According to r2SCAN+rVV10, BaMgTe<sub>2</sub> (I4/mcm, #140) has a bulk modulus K of 37 GPa. According to r²SCAN, KCd<sub>2</sub>MnO<sub>4</sub>(OH)<sub>4</sub> (P-1, #2) has a volume per atom of 12.9 Å3/atom. At the r2SCAN+rVV10 level, CrSn3P4 (P-3) (remark: the magnetic order is undecided) shows a maximum local magnetic moment of 2.74 μB, a magnetisation μ<sub>0M</sub> of 0.18 T, a magnitude of the spin polarisation of the Fermi-level density of states of 1 % and a FM stabilisation energy against the most favourable competing order of -1 meV per magnetic atom. According to r2SCANh, La<sub>4</sub>Y<sub>2</sub>O<sub>9</sub> (C2/m, #12) has a computed band gap E<sub>g</sub> of 4.75 eV. At the r²SCAN level, Pa<sub>2</sub>CrSi<sub>2</sub> (C2/m, #12) (nonmagnetic calculation) shows a density ρ of 10.22 g/cm3, an E<sub>coh</sub> of 5.46 eV/atom and a D(E<sub>F</sub>) of 1.107 per eV per atom. According to r²SCAN, Sr<sub>3</sub>MoTe<sub>5</sub> (I4/mcm, #140) (remark: the magnetic order is undecided) has a maximum local magnetic moment of 1.34 μB, a magnetisation μ<sub>0M</sub> of 0.00 T, a magnitude of the spin polarisation of the Fermi-level density of states of 0.00 % and a FM stabilisation energy against the most favourable competing order of -3 meV per magnetic atom. At the r²SCAN level, beryllium silicon nitride (R-3m, #166) shows a computed band gap E<sub>g</sub> of 4.81 eV. At the r²SCAN level, Sr<sub>3</sub>Sn (P6<sub>3</sub>/m, #176) shows a total magnetic moment per atom of 0.00 μB/atom. At the r2SCAN+U level, CoMn<sub>2</sub>O<sub>5</sub> (P-1, #2) shows a volume per atom of 10.5 Å3/atom. At the r2SCAN0 level, Li<sub>2</sub>BeCl<sub>4</sub> (R-3, #148) shows a computed band gap E<sub>g</sub> of 8.47 eV. According to r²SCAN, a (210)-oriented BaCu<sub>2</sub>S<sub>2</sub> surface (Pnma, #62) has a VBM depth below vacuum of 3.83 eV. At the r2SCAN+U level, InAl<sub>2</sub>TiO<sub>6</sub> (Pbcn, #60) shows a volume per atom of 10.4 Å3/atom. According to r2SCAN+rVV10, AgCoS2 (R-3m) has a computed minimum direct energy gap of 1.21 eV. At the r2SCAN+U level, Bi<sub>4</sub>Fe<sub>3</sub>O<sub>12</sub> (I-43d, #220) shows a ΔH<sub>f</sub> of -1.26 eV/atom. According to r2SCAN+U, MnFe<sub>3</sub>O<sub>2</sub>(PO<sub>4</sub>)<sub>2</sub> (P-1, #2) has a density ρ of 4.06 g/cm3. At the r2SCAN+rVV10 level, Zn<sub>4</sub>P<sub>2</sub>S (P4<sub>3</sub>2<sub>1</sub>2, #96) shows a ΔH<sub>f</sub> of -0.44 eV/atom.